Simulation summary

Calculations on a Mg-on-Al substitution complexed with the Al vacancy in theta-Al₂O₃ (charge -1, spin 3/2, on the Al site with 4 O at a mean 1.77 Å and the Al site with 6 O at a mean 1.93 Å, about Cs symmetry, nucleus: O with 3 Al at 1.89 to 1.91 Å and 1 O at 2.17 Å, 5.57 Å from the atom with the most spin) with DD-PBE0 on HSE06 geometries (remark: the ground state is unsure) yield a ¹⁷O hyperfine coupling (A_xx + A_yy + A_zz)/3 of -12.3 MHz, an anisotropic ¹⁷O hyperfine coupling constant b (A∥ = a + 2b) of -30.5 MHz, a C_Q(¹⁷O) of -8.75 MHz and a net unpaired spin inside the atomic Voronoi polyhedron of 0.554 electrons. Calculations on a Si-on-Zr substitution complexed with a Si-on-Zr substitution in m-O₂Zr (charge +1, spin 1/2, about C1 symmetry, nucleus: O with 1 O at 2.13 Å and 3 Zr at 2.16 to 2.21 Å, with the most spin) with HSE06 yield a ¹⁷O hyperfine coupling (A_xx + A_yy + A_zz)/3 of -79.6 MHz, an anisotropic ¹⁷O hyperfine coupling constant b (A∥ = a + 2b) of -96.0 MHz, a C_Q(¹⁷O) of -8.76 MHz, a η_Q of 0.10, a net unpaired spin inside the atomic Voronoi polyhedron of 0.599 electrons and a PAW-sphere s spin population of the atom of 0.014 electrons. With HSE06, we obtain for a Pd-on-Hf substitution in monoclinic HfO₂ (P2₁/c) (charge -1, spin 1/2, about C1 symmetry, nucleus: O with 3 Hf at 2.07 to 2.18 Å and 1 Pd at 2.24 Å, 2.24 Å from the atom with the most spin) a ¹⁷O hyperfine coupling (A_xx + A_yy + A_zz)/3 of -72.5 MHz, an anisotropic ¹⁷O hyperfine coupling constant b (A∥ = a + 2b) of -16.3 MHz, a C_Q(¹⁷O) of -2.02 MHz, a η_Q of 0.14, a net unpaired spin inside the atomic Voronoi polyhedron of 0.102 electrons and a PAW-sphere s spin population of the atom of 0.009 electrons. With PBEsol on HSE06 geometries, we obtain for a La-on-Hf substitution complexed with an Y-on-Hf substitution in zircon-type HfO₄Si (charge 0, spin 1, about C1 symmetry, nucleus: O with 1 Si at 1.65 Å and 1 Hf at 2.09 Å, with the most spin) (remark: the defect's images may have set the spin's place) a ¹⁷O hyperfine coupling (A_xx + A_yy + A_zz)/3 of -15.2 MHz, an anisotropic ¹⁷O hyperfine coupling constant b (A∥ = a + 2b) of -33.8 MHz, a C_Q(¹⁷O) of -6.10 MHz and a net unpaired spin inside the atomic Voronoi polyhedron of 0.424 electrons. With PBEsol on HSE06 geometries, we obtain for B on Mg's site next to Na on Mg's site in MgO (Fm-3m) (charge +1, spin 1/2, about C1 symmetry, nucleus: O with 5 Mg at 2.02 to 2.06 Å, 3.14 Å from the atom with the most spin) a ¹⁷O hyperfine coupling (A_xx + A_yy + A_zz)/3 of -2.56 MHz, an anisotropic ¹⁷O hyperfine coupling constant b (A∥ = a + 2b) of -8.33 MHz, a C_Q(¹⁷O) of 0.77 MHz and a net unpaired spin inside the atomic Voronoi polyhedron of 0.054 electrons. With HSE06, we obtain for Zr on Y's site next to Zr on Y's site in cubic Y2O3 (Ia-3) (charge -1, spin 1/2, on the Y site with 6 O at a mean 2.28 Å and the Y site with 6 O at a mean 2.28 Å, about C1 symmetry, nucleus: O with 1 Zr at 2.16 Å and 3 Y at 2.25 to 2.32 Å, 2.16 Å from the atom with the most spin) a ¹⁷O hyperfine coupling (A_xx + A_yy + A_zz)/3 of -6.58 MHz, an anisotropic ¹⁷O hyperfine coupling constant b (A∥ = a + 2b) of -3.65 MHz, a C_Q(¹⁷O) of -0.83 MHz, a η_Q of 0.62, a net unpaired spin inside the atomic Voronoi polyhedron of 0.058 electrons and a PAW-sphere s spin population of the atom of 0.001 electrons. With r2SCAN on HSE06 geometries, we obtain for F on O's site next to Si on La's site in hexagonal La2O3 (P-3m1) (charge +1, spin 1/2, on the O site with 6 La at a mean 2.73 Å, about C1 symmetry, nucleus: O with 4 La at 2.32 to 2.43 Å, 4.57 Å from the atom with the most spin) (remark: this charge is never the stable one; the cell is far too small for this state; in a test radical the isotropic part was over 25% off the all-electron value) a ¹⁷O hyperfine coupling (A_xx + A_yy + A_zz)/3 of -4.65 MHz and an anisotropic ¹⁷O hyperfine coupling constant b (A∥ = a + 2b) of -4.26 MHz. Calculations on a Re-on-Ga substitution in beta-Ga₂O₃ (C2/m) (charge +3, spin 1/2, on the Ga site with 6 O at a mean 2.00 Å, about Cs symmetry, nucleus: O with 3 Ga at 1.94 to 2.15 Å and 1 Re at 2.02 Å, 2.02 Å from the atom with the most spin, mean of 2 alike) with r2SCAN on HSE06 geometries (remark: in a test radical the isotropic part was over 25% off the all-electron value) yield a ¹⁷O hyperfine coupling (A_xx + A_yy + A_zz)/3 of -6.14 MHz and an anisotropic ¹⁷O hyperfine coupling constant b (A∥ = a + 2b) of -5.82 MHz. With r2SCAN on HSE06 geometries, we obtain for a S-on-O substitution complexed with a S-on-O substitution in alpha-quartz O₂Si (P3₂21) (charge +1, spin 1/2, about C2 symmetry, nucleus: O with 2 Si at 1.61 to 1.62 Å, 3.38 Å from the atom with the most spin, mean of 2 alike) (remark: in a test radical the isotropic part was over 25% off the all-electron value) a ¹⁷O hyperfine coupling (A_xx + A_yy + A_zz)/3 of -3.53 MHz and an anisotropic ¹⁷O hyperfine coupling constant b (A∥ = a + 2b) of -0.92 MHz. Calculations on Sr on Hf's site next to W on Hf's site in HfZrO4 (Pc) (polar orthorhombic phase, Hf and Zr in alternate (001) planes, charge +1, spin 1/2, about C1 symmetry, nucleus: O with 1 O at 2.08 Å, 2 Zr at 2.20 to 2.33 Å and 2 Hf at 2.21 to 2.24 Å, 2.08 Å from the atom with the most spin) with HSE06 (remark: this charge is never the stable one) yield a ¹⁷O hyperfine coupling (A_xx + A_yy + A_zz)/3 of -74.0 MHz, an anisotropic ¹⁷O hyperfine coupling constant b (A∥ = a + 2b) of -58.6 MHz, a C_Q(¹⁷O) of -5.36 MHz, a η_Q of 0.29, a net unpaired spin inside the atomic Voronoi polyhedron of 0.354 electrons and a PAW-sphere s spin population of the atom of 0.011 electrons. Calculations on Zn on Ti's site in rutile TiO2 (P42/mnm) (charge -1, spin 1/2, about Cs symmetry, nucleus: O with 2 Ti at 2.09 Å and 1 Zn at 2.11 Å, with the most spin) with DD-PBE0 on HSE06 geometries (remark: this charge is never the stable one) yield a ¹⁷O hyperfine coupling (A_xx + A_yy + A_zz)/3 of -40.4 MHz, an anisotropic ¹⁷O hyperfine coupling constant b (A∥ = a + 2b) of -123 MHz, a C_Q(¹⁷O) of -13.3 MHz and a net unpaired spin inside the atomic Voronoi polyhedron of 0.835 electrons. With HSE06, we obtain for Mg on Ge's site in alpha-quartz GeO2 (P3121) (charge -1, spin 1/2, about C2 symmetry, nucleus: O with 2 Ge at 1.74 to 1.75 Å, 2.93 Å from the atom with the most spin, mean of 2 alike) a ¹⁷O hyperfine coupling (A_xx + A_yy + A_zz)/3 of 1.06 MHz, an anisotropic ¹⁷O hyperfine coupling constant b (A∥ = a + 2b) of -3.42 MHz, a C_Q(¹⁷O) of -7.73 MHz, a η_Q of 0.56, a net unpaired spin inside the atomic Voronoi polyhedron of 0.017 electrons and a N_p↑ − N_p↓ in the atom's PAW sphere of 0.017 electrons. Calculations on Li on Zn's site next to Mg on Zn's site in wurtzite ZnO (P63mc) (charge 0, spin 1/2, about Cs symmetry, nucleus: O with 3 Zn at 2.01 to 2.02 Å, with the most spin) with HSE06 yield a ¹⁷O hyperfine coupling (A_xx + A_yy + A_zz)/3 of -46.7 MHz, an anisotropic ¹⁷O hyperfine coupling constant b (A∥ = a + 2b) of -112 MHz, a C_Q(¹⁷O) of -12.0 MHz, a η_Q of 0.00, a net unpaired spin inside the atomic Voronoi polyhedron of 0.748 electrons and a PAW-sphere s spin population of the atom of 0.011 electrons.